DFT results

crystal	symmetry	case	method	hole mass (harmonic mean over directions) [m_e]
GaInN$_2$	Cm	under uniaxial strain of +1.6% in the [100] direction, other dimensions fixed	GLLB-SC	0.230
B3 AlP	-	-	GGA-PBE	0.352